r²SCAN+rVV10 predicts that tetragonal Li4Ag2BiSb (P-4m2) (remark: with spin-orbit coupling) has an energy relative to competing phases of 46 meV/atom.

r²SCAN+rVV10 gives monoclinic FeSbSe (P21/c) a net magnetic moment μ of 0.00 μB per atom.

r²SCAN+U gives trigonal Mg4VO5 (P-3m1) a ΔE_f of -2.86 eV per atom.

DFT (r2SCAN) predicts that orthorhombic AgSi2As3 (Imm2) has an average volume per atom of 22.2 Å³ per atom.

Ziman's formula (on r²SCAN's electron-phonon coupling, with PBEsol's spin-orbit correction) predicts that rhombohedral La2BiTe (R-3m) (spin-orbit: if heavy) has a temperature coefficient of the phonon-limited resistivity at 300 K (r2SCAN, with any spin-orbit correction) of 0.344 % per K.

DFT-PBEsol predicts that Sr4SnTe5 (R-3m) (carriers: holes, per-atom: 0.1) has a superconducting T_c at 0.1 holes/atom of 10.2 K, a superconducting transition temperature from anisotropic theory with 0.1 holes per atom of 12.4 K, an electron-phonon coupling strength at a hole concentration of 0.1 per atom of 1.80 and an electron-phonon-coupling-weighted log-average phonon energy at a hole concentration of 0.1 per atom of 5.9 meV.

DFT (r2SCAN) gives InSnGeTe3 (P3m1) a net magnetic moment μ of 0.00 μB per atom.

DFT (r2SCAN) gives a (21-30) slab of hexagonal SrCo2Ga3Al6 (P6/mmm) (non-spin-polarized) a surface energy of 1.39 J/m².

hybrid DFT (HSE06) predicts that rhombohedral B9C2N9 (R3m) has a ΔE_f of -1.11 eV per atom.

DFT (r2SCAN) gives cubic AgSe (F-43m) a root-mean-square Fermi speed ⟨v_F²⟩^(1/2) of 5.35 10⁵ m/s, a plasma energy along the a direction of 5.17 eV, an ω_p,b of 5.17 eV and a c-axis plasma frequency of 5.17 eV.

DFT (r2SCAN) gives RaTl (Cmcm) a ΔE_f of -0.42 eV per atom.

r²SCAN+U predicts that tetragonal AgPb2Mg2V3O12 (I41/acd) has a net magnetic moment μ of 0.00 μB per atom.